Calculations on Ni4Co5Ti (P4/mmm, no. 123) with PBEsol yield a reflectance at 589 nm of 64.43 %, a refractive index at 589 nm of 2.962, an extinction coefficient at 589 nm of 4.197, a refractive index at 193 nm of 1.180 and an extinction coefficient at 193 nm of 2.080. Calculations on YPdSi (P63/mmc) with rev-vdW-DF2 yield a formation energy of -0.93 eV/atom. With DD-RSH-CAM, we obtain for C5H5ClIAs (P21/m, no. 11) (under 3 GPa pressure) a calculated smallest direct gap of 3.782 eV. With TASK, we obtain for NaBeSb (P4/nmm) an electron effective mass of 0.30 m_e.